First-principles data

saddle point for O migration into the Al/Co-terminated (110) surface of CoAl, 4.4 at./nm² of adsorbed O (3 per simulation cell), path linking the weakest-bound atom's most stable surface and subsurface (to 2.15 Å depth) sites, others as surface spectators by rev-vdW-DF2 (remark: the saddle leads to a state with another adatom moved) => maximal host-lattice displacement u_max produced jointly by all O atoms in the cell 0.76 Å, O-induced host strain energy (supercell total for all O atoms) 1.87 eV
the transition state for diffusion of N into the Al-terminated γ-TiAl(110) surface, indices of the four-atom cell, the most weakly bound atom of an adsorbed layer of 4.4 N atoms/nm² (3 per cell), with the others left on the surface, between its most stable site on the surface and that up to 2.15 Å deep by rev-vdW-DF2 => maximal host-lattice displacement u_max produced jointly by all N atoms in the cell 0.57 Å, N-induced host strain energy (supercell total for all N atoms) 1.47 eV
subsurface interstitial Si under the N-terminated ε-TaN(101̄1) surface, 1.2 Si atoms/nm², lowest-energy site 2.15–4.3 Å below the surface by rev-vdW-DF2 (remark: a host atom moved far off its site; metastable, as a structure with a displaced host atom lies over 1 eV lower) => max. host atom displacement 1.37 Å, host-lattice strain energy 6.66 eV
TS for inward diffusion of B at Si-terminated PtSi(011), b < a < c, B coverage 1.3 nm⁻², linking the lowest-energy adsorption site and the lowest-energy site no deeper than 2.37 Å by rev-vdW-DF2 (remark: the saddle leads to a state with a displaced host atom) => max. host atom displacement 0.97 Å, host-lattice strain energy 2.23 eV
TS for inward diffusion of S at Sc-terminated ScSi(010), axes c < a < b, 1.7 S atoms/nm², between its most stable site on the surface and that up to 2.15 Å deep by rev-vdW-DF2 (remark: run without spin, though it may be magnetic; a whole plane shifted sideways, so it may depend on the slab's size; the saddle leads to a state with a displaced host atom) => max. host atom displacement 1.12 Å, host-lattice strain energy 3.26 eV
the transition state for diffusion of H into the Si-terminated ZrSi2(021) surface, axes c < a < b, the most weakly bound atom of an adsorbed layer of 9.8 H atoms/nm² (6 per cell), with the others left on the surface, between its most stable site on the surface and that up to 2.58 Å deep by rev-vdW-DF2 => maximal host-lattice displacement u_max produced jointly by all H atoms in the cell 0.22 Å, H-induced host strain energy (supercell total for all H atoms) 0.54 eV
transition state for diffusion of F into the stepped Rh(211) surface, 5.6 atoms of F per nm² adsorbed (4 per cell), weakest-bound atom between its most favourable site at most 2.15 Å below the surface and its most favourable site 2.15–4.3 Å below, the others remaining on the surface by rev-vdW-DF2 (remark: the saddle leads to a state with a displaced host atom) => maximal host-lattice displacement u_max produced jointly by all F atoms in the cell 1.15 Å, F-induced host strain energy (supercell total for all F atoms) 3.79 eV
atomic F on the Pd(111) surface, the most weakly bound atom of an adsorbed layer of 10.1 F atoms/nm² (6 per cell), with the others left on the surface, most stable site by rev-vdW-DF2 (remark: metastable, as a structure with a displaced host atom lies lower) => maximal host-lattice displacement u_max produced jointly by all F atoms in the cell 0.11 Å, F-induced host strain energy (supercell total for all F atoms) 0.24 eV
TS for inward diffusion of F at Cu(100), the most weakly bound atom of an adsorbed layer of 10.2 F atoms/nm² (6 per cell), with the others left on the surface, between its most stable site on the surface and that 2.15 to 4.3 Å deep by rev-vdW-DF2 (remark: the saddle leads to a state with another adatom moved) => maximal host-lattice displacement u_max produced jointly by all F atoms in the cell 1.22 Å, F-induced host strain energy (supercell total for all F atoms) 2.15 eV
the transition state for diffusion of B into the Si/Ti-terminated TiSi(210) surface, axes b < c < a, 1.0 B atoms/nm², between its most stable site up to 2.15 Å deep and that 2.15 to 4.3 Å deep by rev-vdW-DF2 => max. host atom displacement 0.57 Å, host-lattice strain energy 1.26 eV